DFT results

Calculations on N on O's site with added H near the interface of amorphous HfO2 on amorphous In2O3 (5.5 Å into the amorphous In2O3 from interface 1) with DFT (r2SCAN) (remark: one site in one model; a metastable level in HSE06; the glass itself may hold the carrier; the passivant doesn't stay bonded at the defect; its depth differs with its charge; the same calculation in HSE06 missed its lab check) yield a +1/0 trap level above the valence band edge of amorphous In2O3 of 0.61 eV.